First-principles data

PET-OMat-S (machine-learned potential) run on NaCd13 in Fm-3c finished: G_Hill = 6.32 GPa, Young's modulus (Voigt–Reuss–Hill average) = 17.95 GPa, elastic stiffness c11 = 58.81 GPa, elastic stiffness c12 = 26.56 GPa, elastic stiffness c44 = 2.97 GPa, Poisson's ratio from the Hill-averaged bulk and shear moduli = 0.420